DFT results

According to LDA on r2SCAN geometries, slip by 1/2[1-10] on (111) in CdSe (space group F-43m) (in the glide set) (remark: not checked against measurements) has an unstable stacking energy, atoms relaxed only perpendicular to the fault plane of 2084 mJ/m². At the transition-state theory on r2SCAN+rVV10 level, tricarbonyl(trimethylenemethane)ruthenium adsorbed on a full inhibitor layer of (dimethylamino)trimethylsilane (bound by SiMe3(NMe2) + H* → SiC3H9* + C2H7N; 2.5 per nm²), less one molecule per cell, on a-Si2N2O surface with 1.7 NH2 nm⁻², 3.4 OH nm⁻² and 3.4 NH nm⁻² (A = 1.18 nm² per cell) (remark: not checked against measurements; one patch of a glass that a learned potential made; the slab has a lower form; with estimated vibrations) shows an Ea(molecular desorption, 250 °C) in the Arrhenius rate law of 0.52 eV, a log10 of the pre-exponential factor for molecular desorption in s⁻¹ at 250 °C of 17.6, a log10[k_des,mol (s⁻¹)] at 150 °C of 11.4 and a log10[k_des,mol (s⁻¹)] at 250 °C of 12.6.